Calculated properties

Formula & Symmetry & Functional & Formation energy [eV per atom] \\
\hline
Rb3Y2CrO6 & C2/m & r2SCAN meta-GGA & -2.59 \\
LaHS & P6$_3$/mmc & HSEsol & -1.85 \\